Simulation summary

MgIn2S4 in Fd-3m by DFT (r2SCAN) → density 4.03 g/cm³, energy above competing phases -10 meV/atom, cohesive energy 3.66 eV/atom; vs lab value: density 4.132 g/cm³ (spinel, X-ray density)